Simulation summary

Q: What does r2SCAN give for CoPt$_3$ in I4/mmm, no. 139?
A: The a-axis length is 3.863 Å, the unit-cell edge length c is 7.752 Å, the ρ is 18.50 g/cc, the average nearest-neighbor distance ⟨d$_{NN}$⟩ is 2.731 Å and the closest atom–atom distance is 2.731 Å.